| Crystal | Symmetry | Case | Functional | Remark | Energy of formation [eV] |
|---|---|---|---|---|---|
| Sr2RuGaN | P4/mmm | neutral N-on-Ga antisite, 30-atom cell, from the pure elements | rev-vdW-DF2 | doubtful: it includes the strain energy of another functional's geometry | 1.71 |
| Cr-Co-Zn compound CrCo2Zn2 | I4/mmm | neutral cobalt on the chromium site, 25-atom simulation cell, with respect to the elemental phases | DFT (LDA) | doubtful: it includes the strain energy of another functional's geometry | 0.20 |